bare Pt(111) surface, one impact of a neutral 6.8 eV Xe atom, incidence angle 45° from the surface normal, impact parameters 0.44 and 1.89 Å to two top-layer Pt atoms, slab at 0 K by r2SCAN molecular dynamics (remark: one trajectory, not a mean) -> kinetic energy of the remaining atoms at the end of the simulation (379 fs) 1.34 eV, potential-energy increase ΔE_p in the final frame, at 379 fs 0.88 eV, total energy absorbed by the damping that represents the bulk at the final time of 379 fs 1.03 eV
bare W(110) surface, one impact of a neutral 5 eV Cl atom, θ_i = 0° from the normal, aim point 0.1 Å off the topmost W, impact parameter b = 0.10 Å (top W) and 1.48 Å (W, 2.1 Å deep), T_slab = 0 K by r2SCAN molecular dynamics (remark: one trajectory, not a mean) -> kinetic energy of the remaining atoms at the end of the simulation (131 fs) 0.78 eV, potential-energy increase ΔE_p in the final frame, at 131 fs 1.81 eV, total energy absorbed by the damping that represents the bulk at the final time of 131 fs 0.02 eV
Si(100)-(2×1), with one F on each dimer atom, one impact of a neutral 25 eV Ar atom, incident along the normal, on a line that passes 1.31 Å from Si 2.5 Å below the top and 0.63 Å from Si 3.9 Å below the top, slab at 0 K by r2SCAN molecular dynamics (remark: one trajectory, not a mean) -> kinetic energy of the remaining atoms at the end of the simulation (549 fs) 5.39 eV, potential-energy increase ΔE_p in the final frame, at 549 fs 10.72 eV, total energy absorbed by the damping that represents the bulk at the final time of 549 fs 9.07 eV